compound	space group	method	color coordinate L*	redness (a*)	colour coordinate b*	chroma C*
Pt9Zn2Ga	P4/mmm, #123	r²SCAN	84	-6	1	6
Ti3TaN	Pm-3m, #221	r²SCAN	79	0.00	2	2
Zr2As3Se	P4mm, #99	r²SCAN	78	-3	2	4
Zr2Ni2Cu	P4/mbm	r²SCAN	79	0.00	1	1
Pd2Pt3Ga8	Cmmm, #65	r²SCAN	80	2	7	7
Y2HfCo	Pnma, #62	r²SCAN	77	1	0.00	1
La4AuSe2S	P2/m	r2SCAN+rVV10	59	21	17	27
YZrRu4	F-43m, #216	r²SCAN	90	-3	3	4
LuOsB4	Pbam, #55	r²SCAN	69	1	-2	2
HfZrCO	R3m, #160	r²SCAN	84	0.00	15	15
Pd5AuSi	P4/mmm, #123	r²SCAN	80	2	6	6
Sr4Ti3TaO12	Im-3m	r2SCAN+U	40	-2	-6	6
Cu13Ge3WS16	P-43n	r²SCAN	65	-8	9	11
Pd6Cu5P	Immm	r²SCAN	81	1	7	7
Nb4AuZnC2	P-6m2, #187	r²SCAN	76	0.00	0.00	0.00
SrSnSe2F	P4/nmm, #129	r²SCAN	52	-4	-18	18
YCu2Au4	I4/mmm, #139	r²SCAN	82	1	6	6
Sc2AlSn2	Immm	r²SCAN	76	2	3	3
Ti5Re24	I-43m	r²SCAN	83	0.00	4	4
TiCrP	P-62m, #189	r²SCAN	80	2	-3	3
Hf3C2S	P6_3/mmc, #194	r²SCAN	75	-2	11	11
Ti3NiRh2GaAl2	Amm2	r²SCAN	79	1	-1	2
Ca3Pb	Pm-3m, #221	r²SCAN	80	-4	2	4
EuMn2As2	P-3m1	r²SCAN	66	2	-2	3